First-principles data

[rev-vdW-DF2//r2SCAN+rVV10] H-terminated GaP(001)-(2×2), neutral Se atom on P's site, 1.18 nm² periodic cell with one H atom on every dimer (remark: r2SCAN+rVV10 missed its lab check; includes a rearrangement of the surface): segregation energy from the ninth atomic layer to the top atomic layer (a covered site) (negative if favourable) = -0.40 eV, segregation energy from the ninth atomic layer to the top atomic layer (a threefold site next to one anion) (negative if favourable) = -1.02 eV